Computed values

Within r2SCAN, against HSE06's band edges, a Hᵢ center in monoclinic Ca₆Si₂O (P2₁/c) is found to have a H⁺ interstitial formation energy at the valence band edge of -0.77 eV.
monoclinic SrAuO₂ (C2/m) was studied in r2SCAN, where its calculated VBM–CBM gap equals 1.83 eV.
Within r2SCAN, the (010) surface of Tm2AlSi2 (Immm) is found to have a specific surface energy of 1.32 J m⁻².
Within HSE06, chalcopyrite ZnSnSb₂ is found to have a calculated min. direct gap of 0.58 eV. In experiments on ZnSnSb2 (I-42d), the band gap is 0.4 eV (chalcopyrite).